When Sc2Cd3Si (space group Pmc21) is calculated with r2SCAN meta-GGA, the shear elastic modulus is 41 GPa and the Young's modulus (Y) is 105 GPa. When PdTe5 (space group P2/m) is calculated with r2SCAN meta-GGA, the elongation of the Wulff shape is 1.01, the flatness of the Wulff construction is 1.661, the Wulff area ratio A_{hkl}/A_total for the dominant form is 46 %, the mean specific surface energy of the Wulff polyhedron is 0.16 J/m2, the 5 nm particle formation energy is -0.092 eV/atom and the Wadell sphericity of the Wulff polyhedron is 0.83.